Si(100)-(2×1), with one H on each dimer atom, then modified (H replaced by Br: 1.7 per nm²), recoil ejection of SiBr from the surface, kick along the outward normal to the group SiBr as a whole, which has 3 Si-Si bonds to the surface and whose Si lies 2.08 Å below the highest atom, 1.18 nm² cell at 0 K; r²SCAN (remark: on a coarse k-mesh that may miss the band edges); theoretical slab band gap before the recoil 1.68 eV
hydroxylated α-Al2O3(0001), with 5.1 terminal OH and 5.1 bridging OH per nm², recoil ejection of Al(OH) from the surface, kick along the outward normal to the group Al(OH) as a whole, which has 3 Al-O bonds to the surface and whose Al lies 2.31 Å below the highest atom, 1.37 nm² cell at 0 K; r²SCAN (remark: on a coarse k-mesh that may miss the band edges); theoretical slab band gap before the recoil 5.79 eV